Computed values

PdNi2 intermetallic in #164 (+1% uniaxial deformation along [0001]) was studied in PBEsol, where its lattice constant a equals 2.594 Å, its lattice constant c equals 6.228 Å, its density equals 10.24 g/cm³, its mean distance to the nearest neighbour equals 2.484 Å, its shortest distance from Pd to its first shell of neighbours equals 2.594 Å and its longest distance from Pd to its first shell of neighbours equals 2.627 Å. Pb3ZrTi2O9 in Pmm2 was studied in PBE, where its lattice constant a equals 3.947 Å, its lattice constant b equals 11.75 Å, its density equals 7.316 g/cm³, its mean distance to the nearest neighbour equals 2.021 Å, its shortest distance from O to its first shell of neighbours equals 1.742 Å and its longest distance from O to its first shell of neighbours equals 2.127 Å. SiO2 in Ima2 was studied in PBEsol (remark: doubtful), where its lattice constant a equals 9.986 Å, its lattice constant b equals 8.522 Å and its lattice constant c equals 5.104 Å. CdGe2I6 in #164 ((0001) in-plane biaxial strain of +1%) was studied in rev-vdW-DF2, where its lattice constant a equals 4.287 Å, its lattice constant c equals 20.57 Å, its density equals 5.171 g/cm³, its mean distance to the nearest neighbour equals 3.025 Å, its shortest distance from Ge to its first shell of neighbours equals 3.028 Å and its longest distance from Ge to its first shell of neighbours equals 3.030 Å. Within PBEsol, a sheet of Bi4S3Te3 (+2% uniaxial strain in its plane, at right angles to a shortest lattice vector) is found to have a lattice constant a of 4.138 Å, a lattice constant b of 7.325 Å, a mean distance to the nearest neighbour of 2.900 Å, a height between the outermost atoms of 7.195 Å, a shortest distance from S to its first shell of neighbours of 2.738 Å and a longest distance from S to its first shell of neighbours of 3.201 Å. Within rev-vdW-DF2, Ge2VSbTe5 in #156 ((0001) in-plane biaxial strain of +0.8%) is found to have a lattice constant a of 4.193 Å, a lattice constant c of 16.55 Å, a density of 6.298 g/cm³, a mean distance to the nearest neighbour of 2.885 Å, a shortest distance from Te to its first shell of neighbours of 2.768 Å and a longest distance from Te to its first shell of neighbours of 3.094 Å. Sn2CSi in #156 was studied in PBE, where its lattice constant a equals 3.912 Å, its lattice constant c equals 6.600 Å, its density equals 5.270 g/cm³, its mean distance to the nearest neighbour equals 2.328 Å, its shortest distance from Si to its first shell of neighbours equals 2.516 Å and its longest distance from Si to its first shell of neighbours equals 2.630 Å. Within r²SCAN, PtPdSi2 in Pmc21 is found to have a lattice constant a of 3.543 Å, a lattice constant b of 6.048 Å, a lattice constant c of 5.582 Å, a density of 9.931 g/cm³, a mean distance to the nearest neighbour of 2.428 Å and a shortest distance from Si to its first shell of neighbours of 2.408 Å. ordered In0.25Ga0.25Al0.5N in #111 was studied in LDA, where its lattice constant a equals 4.530 Å, its lattice constant c equals 4.512 Å, its density equals 5.282 g/cm³, its mean distance to the nearest neighbour equals 1.931 Å, its shortest distance from Ga to its first shell of neighbours equals 1.953 Å and its longest distance from Ga to its first shell of neighbours equals 1.953 Å. cubic pyrochlore lead pyrotantalate was studied in PBE, where its lattice constant a equals 10.81 Å, its density equals 9.340 g/cm³, its mean distance to the nearest neighbour equals 2.105 Å, its shortest distance from O to its first shell of neighbours equals 2.017 Å and its longest distance from O to its first shell of neighbours equals 2.341 Å. Within rev-vdW-DF2, Si2CSn in #160 (at p = 4 GPa) is found to have a lattice constant a of 3.050 Å, a lattice constant c of 24.00 Å, a density of 4.815 g/cm³, a mean distance to the nearest neighbour of 2.085 Å, a shortest distance from Si to its first shell of neighbours of 1.865 Å and a longest distance from Si to its first shell of neighbours of 1.905 Å. As measured, YScO3 (perovskite, Pnma) has a density of 4.931 g/cm³ (from unit-cell volume). yttrium orthoscandate in #161 was studied in PBEsol, where its lattice constant a equals 5.541 Å, its lattice constant c equals 14.29 Å, its density equals 4.768 g/cm³ and its mean distance to the nearest neighbour equals 2.092 Å. As measured, LaS (Fm-3m) has a = 5.857 Å (rocksalt, powder XRD) and a density of 5660 kg/m³. Within PBE, rock-salt LaS in Fm-3m is found to have a lattice constant a of 5.882 Å, a density of 5.580 g/cm³, a mean distance to the nearest neighbour of 2.941 Å, a shortest distance from S to its first shell of neighbours of 2.941 Å and a longest distance from S to its first shell of neighbours of 2.941 Å. ordered K0.5Rb0.5AuO2 in #38 ((001) in-plane biaxial strain of -3%) was studied in PBEsol (remark: doubtful), where its lattice constant a equals 5.888 Å and its lattice constant b equals 4.374 Å. Within PBE, NbW6 intermetallic in #69 (-1% uniaxial deformation along [001]) is found to have a lattice constant a of 3.207 Å, a lattice constant b of 4.540 Å, a lattice constant c of 31.39 Å, a density of 17.38 g/cm³, a mean distance to the nearest neighbour of 2.740 Å and a shortest distance from W to its first shell of neighbours of 2.731 Å. Within PBE+U, Li4Ti3Cr2O12 in P-1 is found to have a lattice constant a of 5.055 Å, a lattice constant b of 5.091 Å and a lattice constant c of 9.447 Å.